Simulation summary

According to r2SCAN meta-GGA, TlY(SeO4)2 (P-3m1, #164) has a theoretical smallest direct gap including spin–orbit coupling (SOC) of 4.81 eV.
According to r²SCAN+rVV10, NaInI4 (P21/c) has a theoretical smallest direct gap including spin–orbit coupling (SOC) of 2.45 eV.